Computed values

According to HSE06, Mg3Cu2In in P4/mmm (+1.5% biaxial strain in the (001) plane) has a volume of 18.4 Å3/atom.

According to PET-MAD-S 1.6 (machine-learned potential), cubic GaAl3N4 in P-43m ((001) in-plane biaxial strain of +0.75%) has a volume of 10.8 Å3/atom.